Simulation summary

compound; symmetry; case; method; remark; result
Tl₃In₃Ga₂C₆; #6; -; hybrid DFT (HSE06); -; electronic DOS in a window of about ±0.4 eV centered on the Fermi energy 0.083 states/eV per atom
Cs2Tl3Cl5; C2/m; (010) surface, 9.1 Å film; SG4; doubtful: it includes the strain energy of another functional's geometry; surface energy σ 0.09 J m-2
Sr2Mg2SiGe; P4mm; Pb substituting for Mg, 1 in 8; DFT (r2SCAN); -; electronic DOS in a window of about ±0.4 eV centered on the Fermi energy 0.234 states/eV per atom
CrWN₂; #8; chromium-site molybdenum, 1 out of 8; OFR2; -; "electronic DOS in a window of about ±0.4 eV centered on the Fermi energy 0.437 states/eV per atom; spin polarization ratio near the Fermi energy 0.12 %; net spin magnetic moment per cell 1.468 Bohr magnetons; maximum site-projected spin moment 2.734 Bohr magnetons"